| Compound | Symmetry | System | Method | Remark | Surface energy per unit area [J/m^2] |
|---|---|---|---|---|---|
| ZnSc8Hf4Zr2N15 | I4/m | (001) surface | DFT (r2SCAN) | - | 1.5 |
| W3N (11-23) | R-3c, no. 167 | - | DFT (r2SCAN) | - | 2.6 |
| Bi4KRb3O12 (001) | P4/mmm, no. 123 | - | DFT (r2SCAN) | - | 0.7 |
| WSbI | P63mc | (11-20) surface | r2SCAN+rVV10 | - | 0.3 |
| Hf3Te2Se4 (10-12) | P31m, no. 157 | - | r2SCAN+rVV10 | - | 0.5 |
| GaZnCu2Si2P3S3 (11-20) | P3_1, no. 144 | - | r2SCAN+rVV10 | may be polar | 1.0 |
| Al2IrRe2 (001) | I4/mmm, no. 139 | - | DFT (r2SCAN) | - | 2.9 |
| GeTe2 (100) | I-42d, no. 122 | - | r2SCAN+rVV10 | - | 0.4 |
| Zr4Ti4Re | R3 | (01-12) surface | DFT (r2SCAN) | - | 1.9 |
| RhRuTc6Y4 (0001) | P-3m1, no. 164 | - | DFT (r2SCAN) | - | 1.9 |
| Bi2In2RbCs5As2 (10-1) | Cm, no. 8 | - | r2SCAN+rVV10 | may be polar | 0.3 |
| Al3Zr3N (100) | Fd-3m, no. 227 | - | DFT (r2SCAN) | - | 2.0 |
| ZnIr5NiLi3 (101) | Cm, no. 8 | treated as non-magnetic | DFT-PBEsol | - | 1.9 |
| V2Nb3Al10Li5N20 (001) | P2_1, no. 4 | - | DFT (r2SCAN) | - | 1.8 |
| YBC5 (101) | Amm2, no. 38 | - | DFT (r2SCAN) | - | 1.4 |
| NiPtO3 | Pna21 | (100) surface | r2SCAN+U | - | 2.0 |